DFT results

SevenNet-0 (machine-learned potential) gives Li$_{2}$O$_{6}$TiW [No. 123] a volume per atom of 12 Å³/atom.